Computed values

| Formula | Space group | Method | Directionally averaged hole effective mass (harmonic mean) [m₀] |
|---|---|---|---|
| orthorhombic SrCaMgPSb | #36 | PBEsol+D3 | 0.410 |